Simulation summary

Q: What does r2SCAN give for Sr3OTe2 (C2/c)?
A: The heat of formation is -2.31 eV atom⁻¹.

Task: estimate the HSE06 result for Ag2GeSeS2 (Cmc21).
Answer: theoretical smallest direct band-gap energy E<sub>g</sub>,dir 1.48 eV and theoretical SOC-corrected band gap 1.47 eV

Q: What does HSEsol give for Rb16K7MgRh8Cl48 (Cm)?
A: The V/N is 31.3 Å^3/atom.

Q: What does r2SCAN give for RbOCN (No. 46)?
A: The V/N is 18.2 Å^3/atom.

Q: What does r2SCAN give for V8C7 (P4332)?
A: The compression modulus is 262 GPa.

Task: estimate the PBEsol result for Ti<sub>5</sub>Si<sub>3</sub>C (No. 193).
Answer: magnetization M 0.00 Bohr magnetons per atom

Task: estimate the GW (G0W0 from r2SCAN) result for La2Ce2O7 (Fd-3m) (start: r²SCAN).
Answer: theoretical energy gap 4.43 eV

Q: What does the study of adsorption in HSE06+D4 (starting from r2SCAN+rVV10's structures) give for the (010) surface of MgZn2Se3 (Imm2)?
A: The ΔE_O* (HSE06+D4) is 1.96 eV, the ΔE_S* (HSE06+D4) is 0.72 eV and the HSE06-D4 adsorption energy of O relative to that of S is 1.239 eV.

Task: estimate the r2SCAN+rVV10 result for a neutral vacancy on the In sublattice in In<sub>2</sub>TeSe<sub>2</sub> (No. 109) (In-rich).
Answer: energy of formation 3.14 eV

Q: What does r2SCAN+rVV10 give for Hf<sub>2</sub>ZrGaN (No. 63)?
A: The heat of formation is -1.19 eV atom⁻¹.

Task: estimate the r2SCAN+D3 result for 1T-CrTe<sub>2</sub>.
Answer: V/N 25.7 Å^3/atom

Task: estimate the RPBE result for TaPd<sub>5</sub> (No. 12) (slab: large) (remark: −0.98 eV and −1.04 eV on other faces).
Answer: oxygen adsorption energy calculated with the RPBE functional -0.31 eV

Task: estimate the r2SCAN result for Ti3SnO8 (Immm).
Answer: highest hole effective mass in any crystal direction 2.64 mₑ, splitting between the top two valence bands at the VBM 0.56 eV, smallest separation ΔE<sub>min</sub> to the next band for near-edge hole states 0.51 eV and splitting between the spin-up and spin-down valence band maxima 0.00 eV

Task: estimate the r2SCAN result for Sr3Al3N5 (P-1).
Answer: magnetization M 0.00 Bohr magnetons per atom

Q: What does PBEsol give for full-Heusler Ni<sub>2</sub>TiSn?
A: The theoretical energy gap is 0.00 eV.
Experiment gives it a band gap of 0 eV (Heusler, a metal, no gap).

Q: What does r2SCAN give for the (001) surface of BaRu2Ga2B (P4/mmm)?
A: The r2SCAN E<sub>ads</sub>(H<sub>2</sub>O, molecular) is -0.72 eV.